First-principles data

Within rev-vdW-DF2, the reaction RuCp2* → Ru(Cp)* + (Cp)* on Ru(0001) precovered with 7.5 H per nm² (supercell area of 1.59 nm²) (remark: DFT didn't follow the whole path) is found to have a Ru-C separation at the saddle point for the dissociating bond of 2.17 Å, an imaginary frequency of the transition state (magnitude, rigid slab) of 75 cm⁻¹, a net adsorbate charge at the transition state from Bader analysis of -0.09 e and a zero-point energy correction to the forward activation energy of -0.12 eV.